Hf3SiO8 [Cmmm] was studied in revPBE, where its calculated smallest valence-to-conduction band gap at the same k-point equals 2.748 eV. Within DFT-PBEsol, rhombohedral HfZrO4 (HZO) [R-3m] (at 6 gigapascals) is found to have a calculated smallest valence-to-conduction band gap at the same k-point of 3.691 eV. orthorhombic HfSi3O8 [Fmm2] was studied in DFT-PBE, where its calculated smallest valence-to-conduction band gap at the same k-point equals 4.879 eV. hexagonal NaTlO [P6_3mc] (+1% biaxial strain parallel to (0001), zero out-of-plane strain) was studied in PBE0@PBE, where its calculated smallest valence-to-conduction band gap at the same k-point equals 3.361 eV. cubic ScPb2BiO6 [Fm-3m] (lattice fixed to that of ScPb2TaO6) was studied in DFT (LDA), where its calculated smallest valence-to-conduction band gap at the same k-point equals 2.402 eV. Pb2SbTaO6 [Amm2] was studied in HSE06@PBE, where its calculated smallest valence-to-conduction band gap at the same k-point equals 1.581 eV. orthorhombic RbOH (rubidium hydroxide) [Cmcm] (under biaxial strain of -2% in the (001) plane) was studied in PBE0@PBE, where its calculated smallest valence-to-conduction band gap at the same k-point equals 5.524 eV. Within DFT-PBE, 2H-barium manganite [P6_3/mmc] ((0001)-layered antiferromagnetic order) is found to have a calculated smallest valence-to-conduction band gap at the same k-point of 1.998 eV. HfTi2O6 [C222] (at 4 GPa) was studied in PBEsol0, where its calculated smallest valence-to-conduction band gap at the same k-point equals 6.332 eV. Within PBE0@PBE, rhombohedral Ge3Si [R3m] (under biaxial strain of -1.5% in the (0001) plane) is found to have a calculated smallest valence-to-conduction band gap at the same k-point of 1.833 eV. Within PBE0@PBE, GeSiO4 [P63] (at 12 GPa) is found to have a calculated smallest valence-to-conduction band gap at the same k-point of 7.390 eV. rock salt lanthanum arsenide [Fm-3m] (under biaxial strain of +1.5% in the (001) plane) was studied in r2SCAN+D3(BJ) (remark: doubtful: the gap is so narrow that the bands may be crossed or inverted), where its calculated smallest valence-to-conduction band gap at the same k-point equals 0.402 eV.